When an O vacancy (charge +1; the missing O was bonded to 1 Ga and 2 Zn; nearest metals Ga at 1.8 Å, Zn at 1.9 Å, Zn at 2.2 Å, Zn at 3.2 Å and Zn at 3.5 Å) in InGaZnO4 in a low-density amorphous state at 5.53 g/cm³ is calculated with LAK on r2SCAN geometries (remark: not checked against measurements; a learned potential made the glass; this form is never the stable one in HSE06), the rms EPR linewidth ΔB_rms (whole pattern, In, Ga and H hyperfine structure) is 93.3 mT, the standard deviation of the full EPR spectrum due to In, Ga and H hyperfine splittings excluding the largest-contributing nucleus is 64.2 mT and the participation ratio P of the spin distribution (~170-atom cell, whole cell = 1) is 0.046.
We ran r2SCAN+rVV10 on a C dangling bond backed by three Si near the nitrided SiO2/4H-SiC interface on the polar faces (0.9 Å into the 4H-SiC from interface 2, the C face, (000-1), of 4H-SiC against nitrided SiO2, total charge 0, reaction: C• + H2 → C-H + H) (remark: one path at one site in one model; the same calculation in HSE06 missed its lab check) and found that its E_IS relative to neutral DB + H2(g) is 0.52 eV, its saddle-point energy relative to the neutral dangling bond and H2 at infinite separation is 0.64 eV, its ΔE_FS vs. DB⁰ + H2(g) is 0.56 eV and its ΔE of reaction, isolated reactants to isolated products is 0.35 eV.
When interstitial N in beta-Ga2O3 (C2/m) (charge 0, spin 1/2, about C1 symmetry, nucleus: N with 1 O at 1.32 Å and 2 Ga at 1.89 to 1.94 Å, part of the defect and with the most spin) is calculated with r2SCAN on HSE06 geometries (remark: in a test radical the isotropic part was over 25% off the all-electron value), the isotropic ¹⁴N hfcc is 50.0 MHz and the nitrogen-14 anisotropic hyperfine parameter (A∥ − a)/2 is 36.1 MHz.
When a single Ir adatom on fcc Co(100) is calculated with r2SCAN+rVV10 (remark: this method missed its lab check on barriers), the lowest hopping diffusion barrier is 1.022 eV.
We ran r²SCAN on interstitial F in wurtzite GaN (P63mc) (charge -1, C3v symmetry, local vibrational mode: the 3rd highest of 4 found about its light atoms, 2-fold degenerate, in a phonon gap) (remark: its lab check passed, but had no case like this; further local modes may be missing) and found that its wave number within the harmonic approximation is 409 cm-1.
We ran r2SCAN ΔSCF on HSE06 geometries on an O atom (bonded to 3 Al at 1.76 to 1.95 Å; 2.6 Å from the defect's centre; 5.6 Å into the amorphous Al2O3 from the interface) at an O vacancy (charge 0; 4.5 Å into the amorphous Al2O3 from the interface) in a stack of Al2O3 on cation-terminated In0.5Ga0.5As(001) (remark: atoms' shifts narrowly missed their lab check; one small model of the interface; the alloy is an ordered stand-in) and found that its O 1s BE shift vs. the same atom without the defect is -0.20 eV.
We ran RPBE//rev-vdW-DF2 on the reaction RhF* + H* → Rh* + HF* on Si-terminated MnP-type RhSi(011) (axes b < a < c) (remark: this method puts whole depositions too far uphill; a bond is so stretched that an adsorbate may be little more than its pieces) and found that its reaction energy for separately adsorbed reactants and products is 0.84 eV.
When the reaction CCHCO* → CHC* + CO* on Ir(111) is calculated with optB88-vdW//rev-vdW-DF2 (remark: not checked against measurements), the reaction energy for separately adsorbed reactants and products is -0.43 eV.
We ran B2GP-PLYP-D3(BJ)//ωB97X-D3(BJ) on the gas-phase ion-pair formation e⁻ + Mo(PhEt) → Mo⁻ + PhEt⁺ + e⁻ (PhEt: ethylbenzene) (remark: not checked against measurements) and found that its reaction threshold energy from thermochemistry at 0 K is 9.73 eV.
We ran a collision-limit estimate on r2SCAN-D4//PBE0-D3(BJ) on the gas-phase reaction Zn(MeCp)2 → Zn(MeCp) + MeCp (remark: not checked against measurements) and found that its upper limit of log10 k∞ (k∞ in s⁻¹) at 200 °C is -5.3, its upper limit of log10 k∞ (k∞ in s⁻¹) at 300 °C is -0.8 and its upper limit of log10 k∞ (k∞ in s⁻¹) at 400 °C is 2.3.
We ran r2SCAN ΔSCF on r2SCAN+rVV10 geometries on an O atom (in Cl2H2MoO2; bonded to H and Mo; one of 2 alike) of the adsorbed product of the step O-MoCl3(OH)* + H2O → O-MoCl2(OH)2* + HCl (earlier: MoCl5 binds at O-H and loses Cl as HCl, then H2O replaces the grafted group's Cl with OH, releasing HCl) on α-cristobalite SiO2(101) with 4.9 single silanols per nm² (coverage 0.61 per nm²) (remark: its lab check passed, but had no case like this; the product may have lower forms) and found that its O 1s binding energy (referenced to the vacuum level of the adsorbate-free surface, calibrated to one measured line) is 537.72 eV, its O 1s binding energy shift relative to the substrate peak is -0.26 eV, its initial-state component of the O 1s binding energy shift with respect to the substrate line is 0.63 eV and its final-state (screening) contribution to the O 1s binding energy shift from the substrate line is -0.89 eV.
We ran ωB97M-V/SMD//B3LYP-D4 with no outer waters on aqueous-phase [Ru(NH3)2(H2O)4]3+ (spin-1/2 octahedral complex) and found that its WBI(Ru–NH3) is 0.50, its min. Ru–O(aqua) Wiberg bond order (WBO) is 0.30 and its WBI_max(Ru–OH₂) is 0.41.